Calculated properties

## Li₃WO₄ [P1̄]
r2SCAN+U results
E_form: -2.27 eV atom⁻¹

## Tl₈Br₃Cl₄ [C2/m]
r2SCAN+rVV10 results
E_form: -0.91 eV atom⁻¹

## Rb₂PuI₄Br₂ [C2/m]
r2SCAN+U results
E_form: -1.56 eV atom⁻¹

## V₃ZnC₂ [P6₃/mmc]
r2SCAN results
E_form: -0.50 eV atom⁻¹

## Cs3Ca2MgCl9 [P-3m1]
r2SCAN+rVV10 results
E_form: -2.58 eV atom⁻¹

## KCaVO₄ [Cmcm]
r2SCAN results
E_form: -2.85 eV atom⁻¹

## Sc2MgSb2 [P4/mbm]
r2SCAN results
E_form: -0.78 eV atom⁻¹

## Fr₂NaSbCl₆ [Fm3̄m]
r2SCAN+rVV10 results
E_form: -1.85 eV atom⁻¹

## Sr₅LaAg₆ [Immm]
r2SCAN results
E_form: -0.24 eV atom⁻¹

## Y₅GaS₄ [I4/m]
r2SCAN results
E_form: -2.00 eV atom⁻¹

## LaAuH [P4/nmm]
r2SCAN results
E_form: -0.81 eV atom⁻¹

## HfNiPd [Amm2]
r2SCAN results
E_form: -0.57 eV atom⁻¹

## TiTaAl [P6₃/mmc]
r2SCAN results
E_form: -0.35 eV atom⁻¹

## Ag₃GeCl₂F₆ [C2/m]
r2SCAN results
E_form: -1.68 eV atom⁻¹

## Hf2Zr3Rh2 [C2/m]
r2SCAN results
E_form: -0.47 eV atom⁻¹

## Cs₃KH₄ [Cmmm]
r2SCAN+rVV10 results
E_form: -0.28 eV atom⁻¹